Simulation summary

TaBiCs4Cl12 [R-3m, No. 166] by PBE+D3(BJ) => energy of formation -1.8 eV/atom